Computed values

(110) tetragonal TiZrCN surface (space group #123), thickness t = 4.5 Å by r2SCAN → WF 2.69 eV
froodite (Bi2Pd), (001) facet, thickness t = 22.4 Å by PBE → WF 4.11 eV
(010) monoclinic Y2Al3SnSi surface (space group #8), thickness t = 4.1 Å by PBEsol → WF 4.19 eV
MgZnO2, (001) film, about 9 Å thick ({100} on the underlying cubic axes), with Cu for the outermost Zn by vdW-DF2 → WF 5.11 eV
TaWGeSi3 (space group Amm2), (010) surface, 4.6 Å film by PBEsol → WF 4.59 eV
Mo (space group Im-3m), (001) surface, 6.3 Å film by PBE → WF 3.84 eV [experiment: work function 4.5 eV (single crystal, (001) face, thermionic emission)]
B20 NiSi (space group P213), (001) surface, 6.7 Å film by PW91 → WF 4.54 eV [experiment: NiSi (Pnma): work function 4.82 eV]
Pt2Mo-type VNi2 (space group Immm), (100) surface, 5.0 Å film by PBEsol → WF 4.50 eV
(100) orthorhombic NbW surface (space group #65), thickness t = 8.0 Å by PBEsol → WF 3.99 eV
(110) tetragonal RuNiGaAl surface (space group #99), thickness t = 4.2 Å by PBE → WF 4.73 eV
trigonal In2GaSeS3 (space group #156), two-dimensional structure, 2L by rev-vdW-DF2 (remark: doubtful) → WF 4.66 eV
VO2, (001) film, about 7 Å thick, with Mn for the outermost V by PBE → WF 4.78 eV
CaPd2As2, slab cut parallel to the (100) plane, film thickness ~9 Å, plane indexed on the ordered lattice, P replacing the outermost As atoms by r2SCAN → WF 4.01 eV
(001) monoclinic CoPdSi2 surface (space group #4), thickness t = 9.2 Å by PBEsol → WF 4.82 eV
(101) tetragonal ZrGeSb surface (space group #129), thickness t = 6.9 Å by LDA → WF 4.84 eV
GeSb2S2Te2 (space group R3m), sheet, 2 layers by TPSS (remark: doubtful) → WF 6.26 eV